We ran r²SCAN+U on MnAs2O4 [P42/mbc] (at 300 K) and found that its lattice thermal conductivity κ_L is 4.0 W/m-K, its lattice thermal conductivity κ_l in the absence of isotopic disorder is 4.0 W/m-K, its phonon thermal conductivity κ_ph in grains of size 100 nm is 3.0 W/m-K, its lattice thermal diffusivity (D_lat) is 1.8 mm²/s, its isochoric heat capacity per unit volume is 2.17 MJ/(m³ K) and its heat-capacity-weighted anharmonic linewidth-to-frequency ratio in percent is 2.5.

When scheelite-type O4VY (T = 600 K) is calculated with r²SCAN, the κ_L,a is 4.2 W/m-K, the phonon thermal conductivity along b is 4.2 W/m-K and the c-axis phonon thermal conductivity k_ph is 3.5 W/m-K.

When ZnTaO3F [P-1] (at 300 K) is calculated with r²SCAN, the lattice thermal conductivity κ_L is 3.0 W/m-K, the lattice thermal conductivity κ_l in the absence of isotopic disorder is 3.0 W/m-K, the phonon thermal conductivity κ_ph in grains of size 100 nm is 2.4 W/m-K, the lattice thermal diffusivity (D_lat) is 1.2 mm²/s, the isochoric heat capacity per unit volume is 2.54 MJ/(m³ K) and the heat-capacity-weighted anharmonic linewidth-to-frequency ratio in percent is 4.2.

When TbPS [Pnma] (at 600 K) is calculated with r²SCAN, the lattice thermal conductivity κ_L is 3.1 W/m-K, the lattice thermal conductivity κ_l in the absence of isotopic disorder is 3.1 W/m-K, the phonon thermal conductivity κ_ph in grains of size 100 nm is 2.5 W/m-K, the lattice thermal diffusivity (D_lat) is 1.5 mm²/s, the isochoric heat capacity per unit volume is 2.00 MJ/(m³ K) and the heat-capacity-weighted anharmonic linewidth-to-frequency ratio in percent is 2.1.